Simulation summary

Task: estimate the PET-MAD-S 1.6 (machine-learned potential) result for NaLiRa2Ag2As4 [C222].
Answer: shear modulus (Hill average) 26.82 GPa, Young's modulus (Hill average) 67.45 GPa, highest zone-centre vibration of the computed cell 290.7 cm⁻¹, energy of mixing from LiRaAgAs2 and NaRaAgAs2 in the I-4m2 structure -1.505 meV/atom, Poisson's ratio (Hill average) 0.258 and longitudinal speed of sound in a polycrystal 3.504 km/s

Task: estimate the r²SCAN+SOC result for a (010)-oriented surface of HfMoSb4 [Cm] (3.6 Å film) (remark: doubtful: it includes the strain energy of another functional's geometry).
Answer: surface energy 0.94 J/m2

Task: estimate the r²SCAN result for Bi substituting for Ge in La3Al4Ge2 [C2/m] (1 in 6).
Answer: substitution energy 0.87 eV

Task: estimate the GGA-PBEsol result for Cu4Hg2Ge2Te7S [P1].
Answer: formation energy -0.08 eV/atom

Q: What does r²SCAN give for a fluorine-for-oxygen substitution (F_O) (4-fold site) in Ba3Fe2O5Br2 [I213] (1 in 10) (remark: not the ground state)?
A: The net spin moment of the cell is 19 μB and the largest spin moment on one atom is 3.722 μB.

Q: What does BEEF-vdW give for Pd substituting for Cu in V3Cu2 [I4/mmm] (1 in 10)?
A: The density of states within about 0.4 eV of the Fermi level is 0.855 states/eV per atom.

Q: What does r²SCAN+SOC give for the (100) surface of SrAu5Zn [I-4m2] (10.7 Å film) (remark: doubtful)?
A: The density of states within about 0.2 eV of the Fermi level is 0.306 states/eV per atom.

Q: What does HSE give for a (10-10)-oriented surface of YAlSi [P-62m] (18.1 Å film) (remark: doubtful: it includes the strain energy of another functional's geometry)?
A: The surface energy is 1.24 J/m2.

Task: estimate the MS1 result for the (001) surface of SrPtGe [P213] (13.2 Å film).
Answer: work function 3.24 eV

Task: estimate the GGA-PBEsol result for NbPtAg4 [P2/m].
Answer: density of states within about 0.4 eV of the Fermi level 0.651 states/eV per atom

Q: What does MACE-MPA-0 (machine-learned potential) give for CdAl4Sb3AsSe [Pm]?
A: The energy of mixing from CdAl4As4Se and CdAl4Sb4Se in the R3m structure is 14.76 meV/atom.

Task: estimate the PET-OMAD-S (machine-learned potential) result for VRu2Zn [Immm].
Answer: shear modulus (Hill average) 93.38 GPa, Young's modulus (Hill average) 247.4 GPa, elastic constant C11 329.9 GPa, elastic constant C12 187.6 GPa, elastic constant C44 111.6 GPa and Poisson's ratio (Hill average) 0.325